DFT results

amorphous Al2O3 with 7.2 OH per nm², reaction O-H* + Ru(tmm)(CO)3 → O-Ru(CO)3(tmm·H)* (Ru(tmm)(CO)3 = tricarbonyl(trimethylenemethane)ruthenium) at a full inhibitor layer of (dimethylamino)trimethylsilane (bound by SiMe3(NMe2) + H* → SiC3H9* + C2H7N; 2.7 per nm²), 1.11 nm² cell, gas at 10 Pa by transition-state theory on optB88-vdW//r²SCAN+rVV10 (remark: not checked against measurements; one patch of a glass that a learned potential made; the slab has a lower form; with estimated vibrations) -> Arrhenius activation energy of the reaction from the adsorbed state (250 °C) 2.69 eV, log10 of the rate constant of the reaction from the adsorbed state in s⁻¹ (250 °C) -13.9, log10 of the reverse rate constant in s⁻¹ (250 °C) 5.5, log10 of the forward rate per site in s⁻¹, ignoring the reverse reaction (250 °C) -20.1
amorphous Si3N4 with 4.3 NH2 and 4.3 NH per nm², reaction N-H* + SiH3Cl → N-SiH3* + HCl, 1.16 nm² cell, gas at 10 Pa by transition-state theory on optB88-vdW//r²SCAN+rVV10 (remark: r2SCAN+rVV10 missed its lab check on sticking probabilities; its edge-sharing tetrahedra may be unusually reactive; one patch of a glass that a learned potential made; the slab has a lower form) -> Arrhenius activation energy of the reaction from the adsorbed state (250 °C) 0.66 eV, log10 of the rate constant of the reaction from the adsorbed state in s⁻¹ (250 °C) 6.6, log10 of the reaction probability per collision (250 °C) -3.2
non-crystalline HfO$_{2}$ with 6.7 surface OH groups per square nanometer, reaction C6H11O* + H2O → C6H12O + OH* at a full inhibitor layer of 3-hexyne (bound by hexyne + H* → C6H11*; 2.5 per nm²), 1.19 nm² cell, gas at 10 Pa by transition-state theory on HSE06-D3(BJ)//r²SCAN+rVV10 (remark: r2SCAN+rVV10 missed its lab check on layers' densities and losses; one patch of a glass that a learned potential made) -> Arrhenius activation energy of the reaction from the adsorbed state (250 °C) 0.82 eV, log10 of the rate constant of the reaction from the adsorbed state in s⁻¹ (250 °C) 4.9, log10 of the reverse rate constant in s⁻¹ (250 °C) 12.9, Arrhenius activation energy of desorption of the gaseous product (250 °C) 0.56 eV, log10 of the rate constant of desorption of the gaseous product in s⁻¹ (250 °C) 12.9, log10 of the reaction probability per collision (250 °C) -4.5
methylated amorphous SiO$_{2}$ with 2.8 × 10¹⁴ Si-CH$_{3}$/cm² and 1.4 × 10¹⁴ OH/cm² (SiOCH model), reaction O-H* + Si3H8 → O-SiH(SiH3)2* + H2, 1.45 nm² cell, gas at 10 Pa by transition-state theory on HSE06-D3(BJ)//r²SCAN+rVV10 (remark: r2SCAN+rVV10 missed its lab check on sticking probabilities; one patch of a glass that a learned potential made; the slab may have a lower form) -> Arrhenius activation energy of the reaction from the adsorbed state (250 °C) 1.53 eV, log10 of the rate constant of the reaction from the adsorbed state in s⁻¹ (250 °C) -2.8, log10 of the reverse rate constant in s⁻¹ (250 °C) -9.6, log10 of the reaction probability per collision (250 °C) -14.1
bare Cu(111) surface, reaction Ru(tmm)(CO)3 → Ru(tmm)(CO)2* + CO* (Ru(tmm)(CO)3 = tricarbonyl(trimethylenemethane)ruthenium) at a full inhibitor layer of pyridine (bound by pyridine → C5H4N* + ½ H2; 4.7 per nm²), less one molecule per cell,, 1.48 nm² cell, gas at 10 Pa by transition-state theory on r²SCAN+rVV10 (remark: not checked against measurements; an unconfirmed saddle; the inhibitors move aside, over an unknown barrier; with estimated vibrations) -> Arrhenius activation energy of the reaction from the adsorbed state (250 °C) 1.45 eV, log10 of the prefactor of the reaction from the adsorbed state in s⁻¹ (250 °C) 13.0, log10 of the rate constant of the reaction from the adsorbed state in s⁻¹ (250 °C) -1.0, log10 of the reverse rate constant in s⁻¹ (250 °C) 10.5, log10 of the forward rate per site in s⁻¹, ignoring the reverse reaction (250 °C) -9.7
bare W(110) surface, reaction HfI4 → HfI3* + I* at a full inhibitor layer of pyridine (bound by pyridine → C5H4N* + ½ H2; 4.7 per nm²), less one molecule per cell,, 1.48 nm² cell, gas at 10 Pa by transition-state theory on optB88-vdW//r²SCAN+rVV10 (remark: not checked against measurements; from a constrained structure, not a true saddle; the inhibitors move aside, over an unknown barrier; the rate leaves out the wait in a deeper state, so may be far too fast; the top may be a constrained point on the way into the layer; with estimated vibrations) -> Arrhenius activation energy of the reaction from the adsorbed state (250 °C) 0.30 eV, log10 of the rate constant of the reaction from the adsorbed state in s⁻¹ (250 °C) 9.4, log10 of the reverse rate constant in s⁻¹ (250 °C) 0.5, log10 of the reaction probability per collision (250 °C) -0.6
bare Ru(0001) surface, reaction Ru(EtCp)2 → C14H17Ru* + H* (by C-H scission; Ru(EtCp)2 = bis(ethylcyclopentadienyl)ruthenium) at a full inhibitor layer of isopropanol (bound by iPrOH → C3H7O* + ½ H2; 3.8 per nm²), 1.57 nm² cell, gas at 10 Pa by transition-state theory on r²SCAN+rVV10 (remark: not checked against measurements; an unconfirmed saddle; the inhibitors move aside, over an unknown barrier; with estimated vibrations) -> Arrhenius activation energy of the reaction from the adsorbed state (250 °C) 0.55 eV, log10 of the prefactor of the reaction from the adsorbed state in s⁻¹ (250 °C) 12.8, log10 of the rate constant of the reaction from the adsorbed state in s⁻¹ (250 °C) 7.6, log10 of the reverse rate constant in s⁻¹ (250 °C) 6.8, log10 of the reaction probability per collision (250 °C) -5.6
bare (100) face of TiN, reaction MoCl5 → MoCl4* + Cl* at a full inhibitor layer of acetylacetone (enol) (bound by Hacac → C5H7O2* + ½ H2; 3.4 per nm²), less one molecule per cell,, 1.78 nm² cell, gas at 10 Pa by transition-state theory on rev-vdW-DF2//r²SCAN+rVV10 (remark: not checked against measurements; an unconfirmed saddle; with estimated vibrations) -> Arrhenius activation energy of the reaction from the adsorbed state (400 °C) 0.38 eV, log10 of the rate constant of the reaction from the adsorbed state in s⁻¹ (400 °C) 10.3, log10 of the reverse rate constant in s⁻¹ (400 °C) -3.8, log10 of the reaction probability per collision (400 °C) 0.0